Calculations on orthorhombic lanthanum gallium oxide (+3.6% shear strain between [100] and [010]) with r²SCAN (remark: doubtful) yield an energy relative to the unstrained cell of 3.372 meV/atom and a shear stress of 2.486 GPa.
Calculations on Rb2LaBiSe4 (#10) with DFT-LDA (remark: doubtful: it includes the strain energy of another functional's geometry) yield a formation energy of -1.27 eV/atom.
Calculations on LiTiRhPb (#216) with DFT-LDA (remark: doubtful) yield a hole mass (harmonic mean over directions) of 1.043 m_e.
With HSE, we obtain for L21 NbRu2Al (+0.5% biaxial strain in the (001) plane) (remark: doubtful) a calculated smallest direct gap of 0.563 eV.
Calculations on PbN3Cl (#11) with HISS yield a calculated smallest direct gap of 4.208 eV.
With r²SCAN, we obtain for MnGaGe (#69) a net magnetic moment of 1.00 μB/atom. In experiments on MnGaGe (Cu2Sb type, P4/nmm), the saturation moment per atom is 0.553 μB.
Calculations on NbRuNiCu (P-1) with HSE yield a density of states within about 0.4 eV of the Fermi level of 0.249 states/eV per atom.
With HSE, we obtain for NiAg2SnTe4 (#121) (remark: doubtful: the run may have ended in a false, metastable or unconverged electronic or spin state) a calculated band gap of 0.00 eV.